DFT results

r2SCAN run on a-InZnO (In:Zn = 1:2), In atom (bonded to 5 O; 3.26 Å from the defect) at interstitial H (charge -1; as H on metal; nearest metals Zn at 1.6 Å, In at 2.0 Å, Zn at 2.3 Å, Zn at 2.8 Å and In at 3.3 Å) (remark: such values missed their lab check, which had only other elements; a learned potential made the glass; usually not the lowest form at this charge) finished: C_Q (e²qQ/h) of ¹¹⁵In = 95 MHz, electric field gradient asymmetry parameter = 0.40
r2SCAN run on corundum (Al2O3), phosphorus incorporated on the oxygen sublattice, net spin 0 μB at charge +1 and 1 μB at charge 0 (remark: a lower electronic state was found; such values missed their lab check) finished: ΔE_rel at q = +1, initial geometry q = 0 = 1.70 eV, HR factor, q = +1, starting at the q = 0 geometry = 26, 1D effective phonon energy ħΩ, charge +1, +1/0 CCD = 57 meV, ΔE_rel at q = 0, initial geometry q = +1 = 3.12 eV, HR factor, q = 0, starting at the q = +1 geometry = 62, 1D effective phonon energy ħΩ, charge 0, +1/0 CCD = 47 meV
PBE0-D3(BJ)//ωB97X-D3(BJ) run on the gas-phase dissociation BFBr2 → BFBr + Br (remark: not checked against measurements) finished: bond strength (BDE, 0 K) = 4.27 eV
HSE06+rVV10 on r²SCAN+rVV10 geometries run on Y adatom on a free-standing 1T-HfSe2 monolayer containing a single top-layer Se vacancy, where it lands from above, in a periodic sheet of 47 atoms (remark: the spin state depends on the k-mesh) finished: ε_HOMO relative to E_vac on the atom's side = -4.38 eV, LUMO energy referenced to vacuum at the atom-bearing face = -4.10 eV
rev-vdW-DF2//r²SCAN+rVV10 run on Si(110), H-capped at every top Si atom, with Br in place of 2.4 H per nm², reaction H(surface) + 1/2 Br2(g) → Br(surface) + 1/2 H2(g), 1.25 nm² cell (remark: r2SCAN+rVV10 missed its lab check on metals) finished: mean differential reaction energy over the range from zero to this coverage = -1.32 eV
r²SCAN+SOC + Boltzmann transport with a constant mean free path run on orthorhombic KAu4Sn6 in Fddd, r2SCAN structure, axes a < b < c (remark: the same calculation in r2SCAN missed its lab check; so anisotropic that a polycrystal's value can lie far from the mean) finished: weak-field ordinary Hall coefficient at 295 K with the magnetic field along the a axis = 12.7 ×10⁻¹⁰ m³/C, weak-field ordinary Hall coefficient at 295 K with the magnetic field along the b axis = 8.84 ×10⁻¹⁰ m³/C, weak-field ordinary Hall constant at 295 K for a c-axis field (positive if hole-like) = 4.90 ×10⁻¹⁰ m³/C, orientationally averaged weak-field ordinary Hall coefficient at 295 K = 8.81 ×10⁻¹⁰ m³/C
B3LYP-D4/C-PCM run on Y-O bond scission by aqueous OH⁻ in Y(OH)2(H2O)-OSi(OH)3 (a model cluster for Y silicate), 3 further explicit waters, etchant at 1 mol/L, hydrolysis (remark: this method missed its lab check; the metal has fewer neighbors than in many solids, so may react far more easily than its film; the metal may hold too few waters; ωB97M-V's barriers on metals are below measured ones; forms with a further bridge, which can be much lower, were left out) finished: Gibbs free energy rise ΔG (25 °C, between the two barrier-defining points of ωB97M-V) = 25.3 kJ mol⁻¹
harmonic transition-state theory on optB88-vdW//rev-vdW-DF2 run on dissociation of SiHN(C(CH3)(NCH3))(CH3)* into Me-amd* and SiH* on the Si-terminated (011) surface of MnP-type RhSi (axes b < a < c), Me-amd: N,N'-dimethylacetamidinate (remark: the same calculation in rev-vdW-DF2 missed its lab check on barriers; the saddle has no imaginary mode on a rigid slab) finished: log10(k_f/s⁻¹) at 200 °C = 4.4, log10(k_f/s⁻¹) at 300 °C = 5.8, log10(k_f/s⁻¹) at 400 °C = 6.8, log10(k_rev/s⁻¹) at 300 °C, per site at unit coverages = 8.3
B2GP-PLYP-D3(BJ)//ωB97X-D3(BJ) run on gaseous TaCl5, name: tantalum pentachloride (remark: not checked against measurements) finished: VIE = 11.30 eV, ionization energy (adiabatic) = 10.24 eV, vertical electron affinity (VEA) = 2.20 eV, adiabatic electron affinity E_ea = 2.47 eV, first VDE of the corresponding monoanion = 2.70 eV
r2SCAN run on oxygen vacancy near the a-Al2O3/β-Ga2O3(-201) interface, 1.0 Å into the amorphous Al2O3 from interface 2, at a site bonded to 3 Al (remark: one site in one model; one charge is only metastable; a lower structure may be missing; the same calculation in HSE06 missed its lab check) finished: (+2/+1) CTL referenced to the VBM of β-Ga2O3 = 4.06 eV, (+2/0) CTL referenced to the VBM of β-Ga2O3 = 3.65 eV
ωB97X-D3(BJ) run on gaseous TiCl2(NH2)⁺, singlet, cation of: amidodichlorotitanium finished: distance from the titanium centre to a ligand chlorine atom = 2.117 Å, R_Ti–N = 1.797 Å, Cl-Ti-Cl bond angle = 121 °, smallest angle between Ti–Cl and Ti–N bonds at the same Ti atom = 112 °, largest angle subtended at Ti by Cl and N = 113 °
harmonic transition-state theory on RPBE//rev-vdW-DF2 run on H2O* + Br* → HBr* + OH* on Mo(111) (remark: the saddle is mainly another motion than the bond's breaking) finished: log10 of the forward rate coefficient in s⁻¹ per surface site at 200 °C, for unit coverages of the reactants = -3.3, log10 of the forward rate coefficient in s⁻¹ per surface site at 300 °C, for unit coverages of the reactants = -0.7, log10 of the forward rate coefficient in s⁻¹ per surface site at 400 °C, for unit coverages of the reactants = 1.2, log10(k_rev/s⁻¹) at 300 °C, per site at unit coverages = 11.3
scalar-relativistic r²SCAN run on an isolated pair of neutral He and B atoms, lowest electronic state found, positive if the B end is positive finished: dipole moment at a separation of 0.6 Å = -1.37 D, dipole moment at a separation of 0.7 Å = -1.53 D, dipole moment at a separation of 0.8 Å = -1.62 D, dipole moment at a separation of 0.9 Å = -1.66 D, dipole moment at a separation of 1 Å = -3.37 D, dipole moment at a separation of 1.1 Å = -3.10 D
rev-vdW-DF2 run on SiMe2(NMe2)2 adsorbed on bare Ta(110), coverage 0.81 per nm², reacted: split into SiC4H12N (on Ta), C2H5N (on Ta) and H (on Ta), 1 Si-N and 1 C-H bonds opened (remark: the same calculation in r2SCAN+rVV10 missed its lab check; other products may be lower) finished: reactive chemisorption energy, gas-phase reference (negative = exothermic) = -3.91 eV
HSE06+D3(BJ)//r²SCAN+rVV10 run on 4-atom Cu cluster on the β-Si3N4(10-10) surface with NH2 and NH groups at 4.5 and 4.5 per nm², respectively, unreacted with the surface (remark: the same calculation in r2SCAN+rVV10 missed its lab check; may include a change of the surface itself; an atom lies within the surface) finished: energy of the heaped or upright form less the flat-lying form = 0.07 eV
RPBE//rev-vdW-DF2 run on Al/Rh-terminated RhAl(110) with adsorbed CNH (remark: the same calculation in rev-vdW-DF2 missed its lab check) finished: formation energy w.r.t. CH4(g) + NH3(g) + H2(g) = 2.29 eV